We ran r²SCAN on Cu (space group Fm-3m, no. 225) ((111)[11-2] shear at a constant hydrostatic pressure of 8 GPa, other stress components relaxed, stress and strain relative to the hydrostatic state) and found that its d(Cu–Cu) (most elongated Cu–Cu bond, shear strain γ = 0%) is 2.490 angstrom, its d(Cu–Cu) (most elongated Cu–Cu bond, shear strain γ = 1.4%) is 2.504 angstrom, its d(Cu–Cu) (most elongated Cu–Cu bond, shear strain γ = 3.5%) is 2.526 angstrom, its d(Cu–Cu) (most elongated Cu–Cu bond, shear strain γ = 7%) is 2.563 angstrom, its d(Cu–Cu) (most elongated Cu–Cu bond, shear strain γ = 10.5%) is 2.600 angstrom and its d(Cu–Cu) (most elongated Cu–Cu bond, shear strain γ = 11.4%) is 2.609 angstrom.